DFT results

When O_i in a-Ga-Zn-O (Ga:Zn = 5:1) (at a site where it rests at charge 0 as a peroxide ion, with O bonded to Zn at 2.05 Å, Ga at 2.11 Å, Ga at 2.34 Å, and O bonded to Ga at 1.83 Å, Fermi level at the conduction band minimum, against ½O2) is calculated with HSE (remark: a learned potential made the glass; not checked against measurements, and a related check on crystals missed; one site in one model), the E^f (q = 0) is 1.14 eV and the E^f (q = -2) is -2.07 eV.
We ran r2SCAN+rVV10//rev-vdW-DF2 on CHC adsorbed on Co(0001) (remark: the same calculation in rev-vdW-DF2 missed its lab check) and found that its formation energy w.r.t. CH4(g) + H2(g) is 2.75 eV.
We ran rev-vdW-DF2 on cyclo[C(CH2CH3)(O)CHCHCHCH] adsorbed on Rh(111) (remark: this method missed its lab check) and found that its formation energy referenced to gas-phase CH4, H2O and H2 is 5.82 eV.
We ran HSE on O_i in a-In-Ga-O (In:Ga = 3:1) (at a site where it rests at charge 0 as a peroxide ion, with O bonded to In at 2.16 Å, In at 2.25 Å, In at 2.45 Å, and O bonded to Ga at 2.01 Å, In at 2.10 Å, Fermi level at the conduction band minimum, against ½O2) (remark: a learned potential made the glass; not checked against measurements, and a related check on crystals missed; one site in one model) and found that its E^f (q = 0) is 0.72 eV and its E^f (q = -2) is -0.28 eV.
When W(N(CH3)2)2 adsorbed on W(110) is calculated with RPBE//rev-vdW-DF2 (remark: the same calculation in rev-vdW-DF2 missed its lab check), the formation energy w.r.t. W(s) + CH4(g) + NH3(g) + H2(g) is 3.90 eV.
We ran HSE06 (relaxed in HSE06) on fluorine substituting for oxygen in amorphous indium gallium oxide with In:Ga = 1:2 (O site originally coordinated by two Ga (1.94, 1.97 Å) and one In (2.19 Å), Fermi level at the CBM, referenced to ½F2 and ½O2) (remark: a learned potential made the glass; not checked against measurements; one site in one model) and found that its E^f (q = +1) is -1.22 eV.
When fluorine substituting for oxygen in amorphous indium zinc oxide with In:Zn = 1:2 (at an O site originally bonded to Zn at 1.95 Å, In at 2.15 Å, In at 2.23 Å, Zn at 2.46 Å, In at 2.48 Å, Fermi level at the conduction band minimum, against ½F2 and ½O2) is calculated with HSE06 (relaxed in HSE06) (remark: a learned potential made the glass; not checked against measurements; one site in one model), the E^f (q = +1) is -1.32 eV and the E^f (q = -1) is 1.52 eV.
We ran rev-vdW-DF2 on ring-C6 adsorbed on Si-terminated tetragonal WSi2(112) (ring-C6: a ring of bare carbon atoms) (remark: this method missed its lab check; the surface itself rearranges; a pose that displaces a surface atom is lower) and found that its formation energy w.r.t. CH4(g) + H2(g) is 11.70 eV.
We ran HSE on interstitial O in amorphous In-Ga-Zn-O with an In:Ga:Zn atomic ratio of 1:3:6 (at a site where it rests at charge 0 as a peroxide ion, with O bonded to Ga at 1.93 Å, Ga at 1.95 Å, and O bonded to Zn at 1.97 Å, Zn at 2.05 Å, Fermi level at the conduction band minimum, against ½O2) (remark: a learned potential made the glass; not checked against measurements, and a related check on crystals missed; a single hole may be bound too weakly; one site in one model; includes a lasting rearrangement of the glass) and found that its E^f (q = -1) is -0.13 eV.
We ran optB88-vdW//rev-vdW-DF2 on P(CH3)2/Cu(111) (remark: the same calculation in rev-vdW-DF2 missed its lab check) and found that its formation energy referenced to gas-phase CH4, PH3 and H2 is -0.08 eV.
When Cl_i in amorphous InGaZnO4 with a low mass density of 5.24 g/cm³ (site where it sits as a chloride ion in charge state -1, Cl bonded to Zn at 2.40 Å and In at 2.66 Å, EF at the CBM, relative to ½Cl2) is calculated with HSE (remark: a learned potential made the glass; not checked against measurements; one site in one model), the E^f (q = -1) is -1.36 eV.
When interstitial O in amorphous In-Ga-Zn-O with an In:Ga:Zn atomic ratio of 3:2:1 (at a site where it rests at charge 0 as a peroxide ion, with O bonded to Ga at 1.93 Å, In at 2.28 Å, and O bonded to In at 2.25 Å, Fermi level at the conduction band minimum, against ½O2) is calculated with HISS (remark: a learned potential made the glass; not checked against measurements, and a related check on crystals missed; a single hole may be bound too weakly; one site in one model; a lower form of another sort isn't counted), the E^f (q = -1) is 0.38 eV.